Computed values

[DFT (PBEsol)] AlAs3Ga2 (Imm2, No. 44), [010] axis strained uniaxially by +0.8% (remark: without LO-TO splitting): highest optical phonon frequency at Γ = 353 cm^-1
[HSE06@PBE] AlGaIn2O6 (R3, No. 146), ε_biax = +2.4% in the (0001) plane, all other strains zero: calculated Eg (direct) = 3.154 eV
[DFT (PBE)] Ag2CaHfSn4 (P4/mmm, No. 123), [110] axis strained uniaxially by -1%: DOS near EF (about ±0.2 eV) = 0.416 states/eV per atom, energy relative to the unstrained structure = 0.655 meV per atom, uniaxial stress (+ tensile, − compressive) = -0.869 GPa
[SevenNet-0 (machine-learned potential)] Al2Ga3InN6 (Cm, No. 8), ε_biax = +1.5% in the (001) plane, all other strains zero: energy relative to the unstrained structure = 7.113 meV per atom, half-trace of the in-plane stress tensor (compression negative) = 6.120 GPa
[DFT (PBEsol)] Li5NaSb2 (P3m1, No. 156): bulk modulus = 28 GPa
[DFT (PBE)] CoCu3 (Cmmm, No. 65), (001) in-plane biaxial strain of -1.5%: magnetic moment per atom = 0.3 Bohr magnetons per atom
[BLYP] Au2LaSi2 (I4/mmm, No. 139) (remark: doubtful: it includes the strain energy of another functional's geometry): formation enthalpy = -0.5 eV/atom
[DFT (PBEsol)] ε-H2Zr (I4/mmm, No. 139): softest optical mode frequency at q = 0 (negative if unstable) = 1069 cm^-1